First-principles data

CsVBr6 (space group F-43m); r²SCAN; ΔH_f: -1.23 eV per atom
NbW2AgAl5 (space group C2), +0.5% biaxial strain in the (100) plane; WC; average DOS within approximately ±0.2 eV of the Fermi level: 0.545 states/eV per atom
Ag3Cl5 (space group C2/m), +3% uniaxial strain along [010], other dimensions held; r²SCAN; average DOS within approximately ±0.2 eV of the Fermi level: 0.293 states/eV per atom; strain energy: 1.227 meV per atom; longitudinal stress in uniaxial tension (+) or compression (−): 0.732 GPa
Li8TeSe3O16 (space group P2); mBJ; m_e*: 1.23 m_e
TaTiIr10 (space group Pmmm), +1% biaxial strain in the (001) plane; PET-OMat-S (machine-learned potential); mean atomic volume: 14.9 Å^3/atom
HfFe2Al (space group Fm-3m), +2% uniaxial strain along [110]; MN15-L; total magnetic moment per atom: 1.09 Bohr magnetons per atom
IrRhZnAl (space group F-43m); SCAN (remark: doubtful); average DOS within approximately ±0.4 eV of the Fermi level: 0.271 states/eV per atom
Cu2GeS3 (space group Imm2); WC; average DOS within approximately ±0.2 eV of the Fermi level: 0.087 states/eV per atom
Ni2B (space group P6_3/mmc); MACE-MPA-0 (machine-learned potential); min. optical phonon freq. at Γ (imag. as negative): 74.14 cm⁻¹
Ru2IrCo3Ni2 (space group Pmmm), -0.75% biaxial strain in the (001) plane; PET-OMat-S (machine-learned potential); strain energy: 1.410 meV per atom; average in-plane normal stress (+ tensile, − compressive): -2.519 GPa
VZnHgGa (space group Pmmm); HSE06; average DOS within approximately ±0.4 eV of the Fermi level: 0.256 states/eV per atom
W2MnRu3 (space group P4/mmm); PBEsol+DMFT (remark: not the ground state); largest paramagnetic-state d-shell local moment at long times: 1.312 μB; largest instantaneous d-electron local moment: 2.431 μB; quasiparticle mass renormalisation: 1.685